Simulation summary

When As substituting for Sb in EuMg2Sb2 (P-3m1) (16.7% As) is calculated with HISS, the electronic density of states near the Fermi level (within about 0.4 eV) is 0.001 states/eV per atom, the total spin magnetic moment of the cell is 21 μ_B and the highest spin magnetic moment among all atomic sites is 6.995 μ_B.
When the Ga(Al) defect (site 3 of 4) in intermetallic Ru4Cu3Al7 (P4/mmm, tetragonal) (Ga doping level: 14.3%) is calculated with OFR2, the electronic density of states near the Fermi level (within about 0.4 eV) is 0.353 states/eV per atom.
We ran PBEsol on the V(Sc)^0 defect in intermetallic ScMn2Al5 (I4/mmm, tetragonal) (32-site supercell) and found that its electronic density of states near the Fermi level (within about 0.4 eV) is 0.522 states/eV per atom, its spin polarisation in the vicinity of the Fermi level is -19.64 %, its total spin magnetic moment of the cell is 16.85 μ_B and its highest spin magnetic moment among all atomic sites is 2.200 μ_B.
We ran HSE06+D3(BJ) on Nb substituting for Ta in TaSn3S7Se (P3m1) (1 in 4) and found that its electronic density of states near the Fermi level (within about 0.4 eV) is 0.149 states/eV per atom.
When a neutral N vacancy (next to 4 W) in TiWN2 (P3m1) (32-atom cell) is calculated with r2SCAN, the electronic density of states near the Fermi level (within about 0.4 eV) is 0.486 states/eV per atom.
When Zr6FeAs2 (zirconium iron arsenide) (P31m, trigonal) is calculated with HSEsol, the electronic density of states near the Fermi level (within about 0.4 eV) is 0.651 states/eV per atom.
When the P(N) defect in Ca4Pd2N (calcium palladium nitride) (I4/mmm, tetragonal) (1 out of 5) is calculated with HSE06, the electronic density of states near the Fermi level (within about 0.4 eV) is 0.385 states/eV per atom.
When a neutral Ta vacancy (next to 8 Nb and 6 Ta) in Ta5Nb4Pd (P4/mmm) (40-atom cell) is calculated with rMS-RPBEl, the electronic density of states near the Fermi level (within about 0.4 eV) is 1.107 states/eV per atom.
We ran r2SCAN on intermetallic Hf6PtAl2 (P-62m, hexagonal) and found that its electronic density of states near the Fermi level (within about 0.4 eV) is 0.764 states/eV per atom.
We ran LDA on the Si(Sn) defect in A15 niobium-tin (Pm-3n, cubic) (1 out of 8) and found that its electronic density of states near the Fermi level (within about 0.4 eV) is 1.132 states/eV per atom.
When the V(Ga)^0 defect (site 5 of 8) in Ga8As3Sb5 (Pm, monoclinic) (32-site supercell) is calculated with PBEsol, the electronic density of states near the Fermi level (within about 0.4 eV) is 0.251 states/eV per atom.
When the (100) surface of Y3CuO (Cmcm) (7.1 Å film) is calculated with r2SCAN, the electronic density of states near the Fermi level (within about 0.4 eV) is 0.792 states/eV per atom.
When the C(N) defect in NbO-type tungsten mononitride (1 out of 12) is calculated with HSE12, the electronic density of states near the Fermi level (within about 0.4 eV) is 0.198 states/eV per atom.
We ran LDA on the V(Fe)^0 defect in LaFeSi3 (lanthanum iron silicide) (I4mm, tetragonal) (25-site supercell) and found that its electronic density of states near the Fermi level (within about 0.4 eV) is 0.446 states/eV per atom.
We ran r2SCAN on Hf2ZrFe (Cmc21) and found that its electronic density of states near the Fermi level (within about 0.4 eV) is 1.130 states/eV per atom and its Zr3Fe–Hf3Fe mixing energy (Cmcm endmembers as reference) is 7.810 meV atom⁻¹.
We ran optPBE-vdW on LuAu3 (Pmmn) and found that its electronic density of states near the Fermi level (within about 0.4 eV) is 0.358 states/eV per atom.
We ran LDA on the V(Pd)^0 defect (10-fold site) in Pd7InBi2Te2 (palladium indium bismuth telluride) (I4/mmm, tetragonal) (24-site supercell) and found that its electronic density of states near the Fermi level (within about 0.4 eV) is 0.445 states/eV per atom.
When a neutral Sr vacancy (next to 4 Au and 8 Ge) in Sr2AuGe3 (Fmmm) (24-atom cell) is calculated with HSE06, the electronic density of states near the Fermi level (within about 0.4 eV) is 0.259 states/eV per atom.
We ran AM05 on Sr6NbO8 (strontium niobium oxide) (Fm-3m, cubic) and found that its electronic density of states near the Fermi level (within about 0.4 eV) is 0.399 states/eV per atom.
When Y4AsSe3 (Cmmm) is calculated with PBEsol, the electronic density of states near the Fermi level (within about 0.4 eV) is 0.424 states/eV per atom.
When a neutral B interstitial in Mg3RhAl3Si2 (P31m) (54-atom cell) is calculated with LDA, the electronic density of states near the Fermi level (within about 0.4 eV) is 0.307 states/eV per atom.
We ran HSE06 on Sc2Pt5Zn (Pbam) and found that its electronic density of states near the Fermi level (within about 0.4 eV) is 0.109 states/eV per atom.
We ran optB88-vdW on Pd13Te3 (palladium telluride) (Fd-3m, cubic) and found that its electronic density of states near the Fermi level (within about 0.4 eV) is 0.609 states/eV per atom.
We ran r2SCAN on the Tl(Ga) defect in InGaAs2 (indium gallium arsenide) (R-3m, rhombohedral) (1 out of 7) and found that its electronic density of states near the Fermi level (within about 0.4 eV) is 0.481 states/eV per atom.
When the Au(Ni) defect (next to 4 Ni and 8 Pt) in intermetallic CrPt4Ni3 (C2/m, monoclinic) (1 out of 12) is calculated with PBEsol (remark: doubtful: it relaxed to a cell whose proportions differ from the given one's by over 8%), the electronic density of states near the Fermi level (within about 0.4 eV) is 1.338 states/eV per atom, the spin polarisation in the vicinity of the Fermi level is 4.63 %, the total spin magnetic moment of the cell is 14.7 μ_B and the highest spin magnetic moment among all atomic sites is 2.166 μ_B.
We ran BEEF-vdW on intermetallic Zr10ZnCdPb6 (P-31m, trigonal) and found that its electronic density of states near the Fermi level (within about 0.4 eV) is 0.791 states/eV per atom and its Zr5CdPb3–Zr5ZnPb3 mixing energy (P63/mcm endmembers as reference) is 3.345 meV atom⁻¹.
When Ti6Ga2C (titanium gallium carbide) (P4/mmm, tetragonal) is calculated with HSE06, the electronic density of states near the Fermi level (within about 0.4 eV) is 0.666 states/eV per atom.
When the V(Ca)^0 defect in intermetallic CaPtGa (P-6m2, hexagonal) (36-site supercell) is calculated with r2SCAN-L, the electronic density of states near the Fermi level (within about 0.4 eV) is 0.540 states/eV per atom.
We ran r2SCAN on the Ta(W) defect in tungsten diarsenide (C2/m, monoclinic) (Ta doping level: 8.33%) and found that its electronic density of states near the Fermi level (within about 0.4 eV) is 0.390 states/eV per atom.
We ran HSE06 on the V(Ga)^0 defect (5-fold site) in intermetallic SrZnGa2Sn (Imm2, orthorhombic) (25-site supercell) and found that its electronic density of states near the Fermi level (within about 0.4 eV) is 0.247 states/eV per atom.
When intermetallic TaNi3Al2 (P4/mmm, tetragonal) is calculated with LDA, the electronic density of states near the Fermi level (within about 0.4 eV) is 0.648 states/eV per atom.
When 2H-niobium diselenide (P63/mmc, hexagonal) is calculated with HSE06+D3(BJ) (remark: doubtful: the average over energy may be far from the value at the Fermi level itself, and can even change the other way), the electronic density of states near the Fermi level (within about 0.4 eV) is 0.632 states/eV per atom.